Calculated properties

With DFT-HSE06, we obtain for SbScTe<sub>3</sub> (R3m) a calculated minimum direct band gap of 1.01 eV.

With DFT-HSE06, we obtain for Ge<sub>2</sub>K<sub>2</sub>O<sub>7</sub>Zr (C2/c) a calculated minimum direct band gap of 5.93 eV.

With DFT-HSE06, we obtain for AsGePZn (I2<sub>1</sub>2<sub>1</sub>2<sub>1</sub>) a calculated minimum direct band gap of 1.68 eV and a calculated band gap including spin-orbit coupling of 1.59 eV.

Calculations on K2TiS3 (C2/c) with DFT-HSE06 yield a calculated minimum direct band gap of 2.18 eV.

Calculations on MgSb<sub>2</sub>Te<sub>4</sub> (R-3m) with DFT-HSE06 yield a calculated minimum direct band gap of 0.77 eV.

With DFT-HSE06, we obtain for the lithium iron titanium oxide Li<sub>2</sub>FeTiO<sub>4</sub> (Cm) a calculated minimum direct band gap of 1.37 eV.

In the lab, FeSiO3 (ferrosilite, orthorhombic, Pbca) shows a density of 3.95 g/cm³. With DFT-HSE06, we obtain for C2/c iron(II) metasilicate clinopyroxene a calculated minimum direct band gap of 3.26 eV, a D<sub>calc</sub> of 3.88 g/cm^3 and a decomposition energy ΔE<sub>d</sub> (compound minus competing phases) of 10 meV/atom.

With DFT-HSE06, we obtain for Cs2Ca3I8 (C2/m) a calculated minimum direct band gap of 4.97 eV.